First-principles data

formula & system & theory & remark & result \\
\hline
anatase cell of 8 TiO$_{2}$ units with 1 of its titanium atoms replaced by silicon & epitaxial (001) film, 0% in-plane biaxial strain, P-42m symmetry & LDA & not checked against measurements & E(strained) − E(stress-free) 0.0 meV per formula unit; average biaxial stress (+ tensile, − compressive) 0.0 GPa \\
8-formula-unit SrTiO$_{3}$ perovskite supercell with 4 Ba substituted for Sr & one quasi-random cell, (110) film at +2% biaxial strain, space group Cc & PBEsol & not checked against measurements; for one orientation of the dopants & E(strained) − E(stress-free) 38.6 meV per formula unit; average biaxial stress (+ tensile, − compressive) 4.9 GPa \\
rutile-structured TiO$_{2}$ & (101) film, strain ratio ε/ε$_{coherent}$ = 50% on WO$_{2}$, SG P1 & LDA & not checked against measurements & E(strained) − E(stress-free) 42.7 meV per formula unit; average biaxial stress (+ tensile, − compressive) 8.3 GPa; imposed in-plane lattice strain via the basal cell edge (+ = tensile) 3.38 %; in-plane misfit strain from the c lattice constant (tensile positive) -2.81 % \\
TiO$_{2}$:Al (rutile, 2 Al_Ti + 1 V_O in 8 f.u.) & lowest-energy config. found, fully strained (101) epi film on IrO$_{2}$, SG P1 & LDA & not checked against measurements & E(strained) − E(stress-free) 3.4 meV per formula unit; average biaxial stress (+ tensile, − compressive) 0.2 GPa; imposed in-plane lattice strain via the basal cell edge (+ = tensile) -1.42 %; in-plane misfit strain from the c lattice constant (tensile positive) 7.26 % \\
perovskite CaZrO3 & (001) film at -2% biaxial strain, space group P21/m & LDA & not checked against measurements & E(strained) − E(stress-free) 51.6 meV per formula unit; average biaxial stress (+ tensile, − compressive) -6.8 GPa \\
perovskite-type SrZrO$_{3}$ & (001) thin film at a biaxial misfit strain of 0%, Pnma symmetry & PBEsol & not checked against measurements & E(strained) − E(stress-free) 0.2 meV per formula unit; average biaxial stress (+ tensile, − compressive) 0.1 GPa \\
TiO$_{2}$:Ge (rutile, 1 Ge_Ti in 8 f.u.) & epitaxial (110) film, 0% in-plane biaxial strain, C2/m symmetry & PBEsol & not checked against measurements; for one orientation of the dopants & E(strained) − E(stress-free) 0.0 meV per formula unit; average biaxial stress (+ tensile, − compressive) 0.0 GPa \\
MgO in the rock-salt structure with Be occupying 2 of the 16 Mg sites in the cell & single quasirandom supercell, space group P1, (111) film with in-plane lattice fixed to that of TiN & LDA & not checked against measurements & E(strained) − E(stress-free) 2.9 meV per formula unit; average biaxial stress (+ tensile, − compressive) 3.0 GPa; biaxial strain ε (ε > 0 for tension) 0.86 % \\
perovskite CaTiO3 & (110) film at +2% biaxial strain, space group Pna21 & r²SCAN+rVV10 & not checked against measurements & E(strained) − E(stress-free) 30.5 meV per formula unit; average biaxial stress (+ tensile, − compressive) 4.7 GPa \\
rutile-structured TiO$_{2}$ & (100) film at 50% of the full misfit strain on IrO$_{2}$, space group P42nm & LDA & not checked against measurements; functionals give different space groups & E(strained) − E(stress-free) 48.5 meV per formula unit; average biaxial stress (+ tensile, − compressive) 5.9 GPa; imposed in-plane lattice strain via the basal cell edge (+ = tensile) -1.23 %; in-plane misfit strain from the c lattice constant (tensile positive) 3.78 % \\
perovskite SrHfO3 & (110) film at -2% biaxial strain, space group Pnma & r²SCAN+rVV10 & not checked against measurements & E(strained) − E(stress-free) 51.4 meV per formula unit; average biaxial stress (+ tensile, − compressive) -6.7 GPa \\
TiO$_{2}$:Sc (rutile, 2 Sc_Ti + 1 V_O in 8 f.u.) & lowest arrangement found, (110) film clamped to the lattice of IrO2, space group Imm2 & r²SCAN+rVV10 & not checked against measurements; for one orientation of the dopants & E(strained) − E(stress-free) 61.3 meV per formula unit; average biaxial stress (+ tensile, − compressive) -2.1 GPa; imposed in-plane lattice strain via the basal cell edge (+ = tensile) -3.52 %; in-plane misfit strain from the c lattice constant (tensile positive) 3.47 % \\
rock-salt MgO & (111) film at -2% biaxial strain, space group R-3m & PBEsol & not checked against measurements & E(strained) − E(stress-free) 19.4 meV per formula unit; average biaxial stress (+ tensile, − compressive) -8.6 GPa \\
perovskite SrTiO3 & (110) film clamped to the lattice of BaSnO3, space group Cc & PBEsol & not checked against measurements & E(strained) − E(stress-free) 304.3 meV per formula unit; average biaxial stress (+ tensile, − compressive) 11.8 GPa; biaxial strain ε (ε > 0 for tension) 5.89 % \\
TiO$_{2}$:Al (rutile, 2 Al_Ti + 1 V_O in 8 f.u.) & epitaxial (110) film at a biaxial strain of +2%, most stable of the arrangements tested, Cm phase & PBEsol & not checked against measurements & E(strained) − E(stress-free) 33.8 meV per formula unit; average biaxial stress (+ tensile, − compressive) 8.1 GPa \\
perovskite-type SrTiO$_{3}$ & biaxially strained (110) film, ε = +0.5%, space group P1 & r²SCAN+rVV10 & not checked against measurements; its symmetry isn't settled & E(strained) − E(stress-free) 2.7 meV per formula unit; average biaxial stress (+ tensile, − compressive) 1.6 GPa \\
perovskite PbTiO3 & (001) film at 0% biaxial strain, space group Amm2 & LDA & not checked against measurements & E(strained) − E(stress-free) 13.4 meV per formula unit; average biaxial stress (+ tensile, − compressive) -0.5 GPa \\
perovskite-type LaAlO$_{3}$ & (001) epilayer, biaxial strain +3%, SG Imma & r²SCAN+rVV10 & not checked against measurements & E(strained) − E(stress-free) 101.1 meV per formula unit; average biaxial stress (+ tensile, − compressive) 9.7 GPa \\
TiO$_{2}$:Al (rutile, 2 Al_Ti + 1 V_O in 16 f.u.) & epitaxial (001) film at a biaxial strain of -2%, most stable of the arrangements tested, Cm phase & PBEsol & not checked against measurements; the rutile cell can't hold a distortion that may lower it & E(strained) − E(stress-free) 24.7 meV per formula unit; average biaxial stress (+ tensile, − compressive) -6.6 GPa \\
perovskite KNbO3 & (001) film at +3% biaxial strain, space group Amm2 & r²SCAN+rVV10 & not checked against measurements & E(strained) − E(stress-free) 47.3 meV per formula unit; average biaxial stress (+ tensile, − compressive) 4.1 GPa \\
perovskite BaZrO3 & (111) film at -2% biaxial strain, space group P-1 & PBEsol & not checked against measurements & E(strained) − E(stress-free) 52.7 meV per formula unit; average biaxial stress (+ tensile, − compressive) -6.0 GPa \\
MgO in the rock-salt structure with Be occupying 1 of the 16 Mg sites in the cell & (111) film coherently strained to TiN, space group Cm & PBEsol & not checked against measurements & E(strained) − E(stress-free) 0.1 meV per formula unit; average biaxial stress (+ tensile, − compressive) 0.6 GPa; biaxial strain ε (ε > 0 for tension) 0.17 % \\
perovskite SrTiO3 & (111) film clamped to the lattice of SrNbO3, space group Cc & r²SCAN+rVV10 & not checked against measurements & E(strained) − E(stress-free) 114.5 meV per formula unit; average biaxial stress (+ tensile, − compressive) 9.2 GPa; biaxial strain ε (ε > 0 for tension) 3.13 % \\
4-formula-unit SrTiO$_{3}$ perovskite supercell with 1 La substituted for Sr and 1 Al for Ti & most energetically favorable configuration examined, (001) film with -3% biaxial misfit strain, symmetry P2 & r²SCAN+rVV10 & not checked against measurements; for one orientation of the dopants & E(strained) − E(stress-free) 92.6 meV per formula unit; average biaxial stress (+ tensile, − compressive) -10.0 GPa \\
Ruddlesden-Popper-type Sr$_{2}$ZrO$_{4}$ & epitaxial (001) film, 0% in-plane biaxial strain, P42/ncm symmetry & PBEsol & not checked against measurements & E(strained) − E(stress-free) 0.0 meV per formula unit; average biaxial stress (+ tensile, − compressive) 0.0 GPa \\
TiO$_{2}$:Sn (rutile, 1 Sn_Ti in 8 f.u.) & epitaxial (110) film, 0% in-plane biaxial strain, C2/m symmetry & r²SCAN+rVV10 & not checked against measurements & E(strained) − E(stress-free) 0.0 meV per formula unit; average biaxial stress (+ tensile, − compressive) 0.0 GPa \\
4-formula-unit SrTiO$_{3}$ perovskite supercell with 1 Zr substituted for Ti & (001)-oriented film, in-plane lattice parameters fixed to those of SrMoO$_{3}$, space group P1 & r²SCAN+rVV10 & not checked against measurements; for one orientation of the dopants & E(strained) − E(stress-free) 5.0 meV per formula unit; average biaxial stress (+ tensile, − compressive) 1.5 GPa; biaxial strain ε (ε > 0 for tension) 0.21 % \\
rutile-structured TiO$_{2}$ & biaxially strained (001) film, ε = +0.5%, space group I212121 & PBEsol & not checked against measurements; its symmetry isn't settled & E(strained) − E(stress-free) 1.7 meV per formula unit; average biaxial stress (+ tensile, − compressive) 1.6 GPa \\
8-formula-unit SrTiO$_{3}$ perovskite supercell with 4 Ca substituted for Sr & one quasi-random cell, (001) film at +2% biaxial strain, space group Pm & r²SCAN+rVV10 & not checked against measurements; the perovskite cell's tilts and polarity may come from its cation order; for one orientation of the dopants & E(strained) − E(stress-free) 28.3 meV per formula unit \\
Ruddlesden-Popper-type Sr$_{4}$Ti$_{3}$O$_{10}$ & (001) film clamped to the lattice of SrRuO3, space group Cmc21 & PBEsol & not checked against measurements; its symmetry isn't settled & E(strained) − E(stress-free) 4.9 meV per formula unit; average biaxial stress (+ tensile, − compressive) 1.0 GPa; biaxial strain ε (ε > 0 for tension) 0.35 % \\
rutile-structured TiO$_{2}$ & (001) film, strain ratio ε/ε$_{coherent}$ = 25% on MoO$_{2}$, SG I212121 & LDA & not checked against measurements; its symmetry isn't settled & E(strained) − E(stress-free) 15.5 meV per formula unit; average biaxial stress (+ tensile, − compressive) 5.3 GPa; biaxial strain ε (ε > 0 for tension) 1.44 % \\
perovskite LaLuO3 & (001) film at -1% biaxial strain, space group P21/m & PBEsol & not checked against measurements & E(strained) − E(stress-free) 12.7 meV per formula unit; average biaxial stress (+ tensile, − compressive) -2.8 GPa \\